Calculations on 2H-AuAlO2 in P63/mmc with r²SCANh yield an E$_f$ of -2.09 eV per atom. With HSE06 hybrid DFT, we obtain for cubic RuBa$_2$Cl$_6$ in Fm$\bar{3}$m, No. 225 a theoretical direct band gap of 3.20 eV.